First-principles data

Within PBE, hexagonal Li3P (-0.5% biaxial strain parallel to (11-20)) is found to have a total energy per atom referenced to zero strain of 0.261 meV per atom and a mean in-plane stress σ_∥ (positive = tensile) of -0.528 GPa.
ZrGeSi2O8 in I-4 (+1.5% biaxial strain in the (001) plane) was studied in rigid-ion Morse (force field), where its total energy per atom referenced to zero strain equals 8.003 meV per atom and its mean in-plane stress σ_∥ (positive = tensile) equals 8.579 GPa.